Within PBEsol, Br_i migration in ferroelectric orthorhombic HfO2 (path: the lowest for long-range travel along one line, charge +1) (remark: a rival form or path lies close; not checked against measurements) is found to have a migration volume (positive if pressure raises the barrier) of -1.6 Å³, a biaxial strain sensitivity of the activation energy for migration, (001) plane, tension positive of 117 meV/% and a strain sensitivity of the diffusion (migration) barrier, ∂E_m/∂ε, uniaxial stress along [100], tension positive of 61 meV/%.